α-cristobalite SiO2(101) with 4.9 Q3 silanols (single Si-OH) per nm², reaction O-WCl4* + N2H4 → O-WCl3(NHNH2)* + HCl (co-reactant's ligand exchange; following O-H* + WCl5 → O-WCl4* + HCl; the grafted W is bonded to one O and one OH of the surface), surface cell area 1.63 nm² by HSE06-D3(BJ)//r2SCAN+rVV10 with a ωB97M-V cluster correction (remark: r2SCAN+rVV10 missed its lab check on barriers; other bonds change too; the saddle may be that of another motion) -> reverse activation energy from the adsorbed products 0.20 eV, overall kinetic barrier for reaction and desorption (largest cumulative climb between any state and a later one) 1.77 eV